DFT results

At the DFT (r2SCAN) level, the manganese aluminum silicide MnAl$_2$Si (space group P2$_1$/c) shows a rigidity modulus of 85 GPa and an elastic modulus (E) of 209 GPa.
At the r2SCAN0 level, Sr$_{16}$WSi$_7$O$_{32}$ (space group P1) shows a formation energy from the elements of -3.22 eV/atom.
According to DFT (r2SCAN), the tungsten germanide WGe$_{63}$ (space group P-43m) has a computed band gap of 0.58 eV.
According to HSE06+D3, TaTe7S16 (space group R-3m) has a largest atomic magnetic moment of 0.38 Bohr magnetons and a volume magnetization μ$_{0M}$ of 0.02 T.
According to DFT (r2SCAN), the (131) surface of WMo (space group Cmmm) has a workfunction of 4.21 eV.
According to DFT (r2SCAN), the (210) surface of YRhO3 (space group Pnma) has a surface energy γ of 2.03 J/m2.
At the r2SCAN+rVV10 level, CdZn$_2$Te$_2$Se (space group Cmc2$_1$) shows a net magnetic moment μ of 0.00 μB/atom.
At the DFT (r2SCAN) level, Al$_7$Ti$_8$SbN$_{16}$ (space group P-1) shows a bulk modulus of 263 GPa.
At the r2SCAN+rVV10 level, the potassium platinum selenide K$_2$PtSe$_2$ (space group Immm) shows a density of 5.43 g/cm³, an E$_{compound}$ − E$_{competing}$ phases of -98 meV per atom and an E$_{coh}$ of 3.74 eV/atom.
According to DFT (r2SCAN), ZrMnP (space group Pnma) has a rigidity modulus of 111 GPa and an elastic modulus (E) of 271 GPa.
At the DFT (r2SCAN) level, V$_2$Al$_3$ intermetallic (space group C2/m) shows a net magnetic moment μ of 0.00 μB/atom.
According to hybrid DFT (HSE06), the thallium titanium oxide Tl$_2$Ti$_2$O$_5$ (space group C2/m) has a computed band gap of 3.33 eV.
According to DFT (r2SCAN), V2WCr (space group Immm) has a bulk modulus of 245 GPa.
According to DFT (r2SCAN), neutral V$_\text{Cd}$ in cadmium zinc telluride Cd$_4$ZnTe$_5$ (space group R3m) has a change in total cell magnetization due to one vacancy of 0.00 Bohr magnetons.
At the hybrid DFT (HSE06) level, Tm2TeO6 (space group P42/mnm) shows a volume of 13.1 Å³ per atom.
At the DD-r2SCANH with spin-orbit coupling level, the yttrium gold antimonide Y$_3$Au$_3$Sb$_4$ (space group I-43d) shows a computed band gap of 0.83 eV.
According to DFT (r2SCAN), the (100) surface of TaNb2O6 (space group P42/mnm) (remark: perhaps lowered by a distortion) has a surface energy γ of 1.17 J/m2.
According to DFT (r2SCAN), the (211) surface plane of sodium aluminum telluride NaAlTe$_2$ (space group I-42d) has a surface energy γ of 0.36 J/m2.
According to hybrid DFT (HSE06), the barium strontium lanthanum oxide BaSrLa$_4$O$_8$ (space group Pmc2$_1$) has a formation energy from the elements of -3.25 eV/atom.
According to DFT (r2SCAN), the zirconium tantalum carbide ZrTa$_5$C$_6$ (space group C2/m) has a rigidity modulus of 222 GPa and an elastic modulus (E) of 540 GPa.
At the the study of doping limits (r2SCAN, against HSE06's band edges) level, the barium tungsten oxide Ba$_7$W$_4$O$_{19}$ (space group C2/m) shows an E$_{CBM}$ − E$_{pin}$ for n-type doping of 0.01 eV and an E$_{pin}$(p-type) − E$_{VBM}$ of 1.44 eV.
At the DFT (r2SCAN) level, the (011) surface plane of hafnium titanium nitride Hf$_2$TiN$_2$ (space group Immm) shows a surface energy γ of 2.25 J/m2.
At the r2SCAN+U level, the gadolinium copper tungsten oxide GdCuW$_2$O$_8$ (space group P-1) shows a computed smallest valence-to-conduction band separation at the same k-point of 1.65 eV.
According to r2SCAN+rVV10, Zn2GeSe4 (space group I-4) has a formation energy from the elements of -0.60 eV/atom.